[PBEsol on rescaled r²SCAN geometries] Al3Ni2 [P-3m1], bound S–vacancy pair, with the vacancy on the Ni site,, S coordinated by 7 Al (remark: not checked against measurements; the lowest interstitial has a host atom off its site, which may take a high barrier to reach; in the undisturbed crystal it would dissolve less, bind to vacancies more strongly and perhaps move faster): binding energy of interstitial S to the vacancy (positive if they attract, without zero-point energy) = 1.25 eV, binding energy of interstitial S to the vacancy (positive if they attract, with zero-point energy from r2SCAN) = 1.25 eV
[HSE06] rutile SnO2 [P42/mnm], Sb on Sn's site next to Zn on Sn's site, charge 0, spin 1/2, about Cs symmetry, nucleus: Sb with 6 O at 1.94 to 2.03 Å, part of the defect, 4.99 Å from the atom with the most spin (remark: the isotropic part lacks core polarization): isotropic ¹²¹Sb hyperfine coupling a = 0.33 MHz, axial ¹²¹Sb hyperfine coupling b (A∥ = a + 2b) = 0.15 MHz
[PBEsol ΔSCF on r²SCAN+rVV10 geometries] α-cristobalite SiO2(101) slab with single (Q3) silanols at a coverage of 4.9 nm⁻², surface O atom (bonded to H and Si, and to Y of the adsorbate; donating an H bond to O; level with the adsorbate-free surface's top heavy atom) beside the adsorbed product of the step O-Y(MeCp)2* + O3 → O-Y(MeCp)(MeCpO3)* (earlier: Y(MeCp)3 binds at O-H and loses MeCp as MeCpH), surface coverage 0.61 nm⁻² (remark: its lab check passed, but had no case like this; the product may have lower forms): core-level O 1s binding energy (from the vacuum level of the adsorbate-free surface, calibrated to one measured line) = 538.97 eV, core-level O 1s binding-energy shift (relative to the substrate's own line) = 1.03 eV
[LDA] Pca2₁ ZrO2 with Ca on 6.25% and W on 6.25% of the cation sites, zero stress, single Zr28Ca2W2O64 SQS cell, homogeneous polarization switching with polar and spacer layers interchanged (remark: not checked against measurements): switching barrier = 29.5 meV per formula unit, energy of the reversed state relative to the start, with the dopants left in place = -2.8 meV per formula unit, spontaneous polarization (half the charge switched along c) = 56.1 μC/cm²
[rev-vdW-DF2] single Sc_Al defect 5.7 Å beneath the Al-terminated NiAl(100) surface (remark: this method missed its lab check on pure metals; the clean slab may be magnetic): substitution energy (Sc taken from solid Sc, Al returned to solid Al) = 0.51 eV
[r2SCAN] amorphous InGaO_x (In/Ga = 1/1), O atom (neighbours Ga at 1.90 Å (which has 4 O), Ga at 1.96 Å (4 O), In at 2.13 Å (5 O)), melt-quench model no. 8, without defects (remark: not checked against measurements; a learned potential made the glass): initial-state O 1s binding-energy shift (relative to its element's mean in the defect-free film) = 0.28 eV
[HSE06 on r²SCAN geometries] amorphous indium gallium zinc oxide with an atomic ratio of In:Ga:Zn = 3:1:1, O atom (bonded to 3 In; 3.78 Å from the defect) at an O vacancy (charge 0; the missing O was bonded to 2 In and 2 Zn; nearest metals Zn at 1.4 Å, Zn at 1.5 Å, In at 2.4 Å, In at 2.6 Å and Zn at 3.6 Å) (remark: such values missed their lab check; a learned potential made the glass): quadrupole coupling C_Q of ¹⁷O = 6.51 MHz
[r²SCAN-D4//ωB97X-D3(BJ)] gas-phase dissociative electron attachment e⁻ + Nb(SiMe3)Cl4 → Nb(SiMe3)Cl3 + Cl⁻ (remark: not checked against measurements): thermochemical threshold energy at 0 K = -0.05 eV
[optB88-vdW//rev-vdW-DF2] C2H5 on CH2CHCH2-precovered Ir(111) (2.9 CH2CHCH2/nm²), in-plane cell area 1.03 nm² (remark: the same calculation in rev-vdW-DF2 missed its lab check on clean surfaces): formation energy (against CH4(g) and H2(g)) = 0.96 eV, change in adsorption energy from the clean surface (positive if weaker) = 0.21 eV
[DD-r²SCAN] alpha-quartz GeO2, N dopant on an O site, total magnetic moment 1 μB for q = 0 and 0 μB for q = -1: transition level above valence band (0/-1) = 4.94 eV, transition level below conduction band (0/-1) = 2.88 eV
[HSE06 on r²SCAN geometries] amorphous GaZnO_x (Ga/Zn = 1/1), O atom (bonded to 2 Ga and 1 Zn; 3.38 Å from the defect) at interstitial H (charge -1; as a hydroxyl; nearest metals Zn at 2.2 Å, Zn at 2.4 Å, Ga at 2.5 Å, Ga at 3.0 Å and Ga at 3.0 Å) (remark: such values missed their lab check; a learned potential made the glass; metals trap two of the electrons; includes a lasting rearrangement of the glass): quadrupole coupling C_Q of ¹⁷O = 4.51 MHz
[RPBE] Pd diffusion in Ru (bulk) (remark: the same calculation in r2SCAN missed its lab check): energy of the substitutional Pd above the most stable state of Pd there = 0.00 eV, energy of the pair of substitutional Pd and a vacancy on Ru sites above the most stable state of Pd there = 2.44 eV
[DD-PBE0 on r²SCAN geometries] added W atom in a-SiCN:H (H content 21 at.%), averaged over cells with only the lowest-energy site of each counted (remark: not checked against measurements; the glass is a bond-switching model; the guest binds to a flaw of the glass in some cells): transition level above valence band (+3/+2) = 0.87 eV, transition level above valence band (+2/+1) = 1.07 eV, transition level above valence band (+1/0) = 1.50 eV
[HSE06] interstitial Cl in a non-crystalline In-Ga-Zn mixed oxide (In:Ga:Zn = 1:1:4 by moles of metal) (remark: a learned potential made the glass; not checked against measurements; a lower hop is often missed; one hop doesn't show how mobile it is): standard deviation over sites of the lowest single-hop barrier (charge -1, Cl moves to another place) = 0.68 eV
[r2SCAN] amorphous GaZnO_x (Ga/Zn = 2/1), O atom (bonded to 2 Ga and 1 Zn; 3.00 Å from the defect) at interstitial H (charge -1; as H on metal; nearest metals Ga at 1.6 Å, Zn at 2.1 Å, Ga at 2.3 Å, Ga at 2.9 Å and Ga at 3.1 Å) (remark: not checked against measurements; a learned potential made the glass; usually not the lowest form at this charge; includes a lasting rearrangement of the glass; without the cell's charged background, about 0.2 eV higher per unit of positive charge; with the core hole its sign may differ): initial-state O 1s binding-energy shift (relative to its element's mean in the defect-free film) = -0.12 eV, initial-state O 1s binding-energy shift (relative to the same atom without the defect) = 0.04 eV
[r²SCAN+rVV10] a-Ta2O5, reaction Ta-O + HBr → Ta-Br + H-O of one molecule with one Ta-O bond, at one 1.9 Å bond picked for a low transition state and for a low product, with the attacked Ta bonded to 5 O, and the leaving O to 2 Ta at an angle of 147° to the bond, at the transition state (remark: a learned potential made the glass; the attacked bond doesn't fully break): Bader charge of the attacked Ta = 2.92 e, Bader charge of the leaving O = -1.20 e, Bader charge of the molecule's Br = -0.35 e, Bader charge of the transferred H = 0.33 e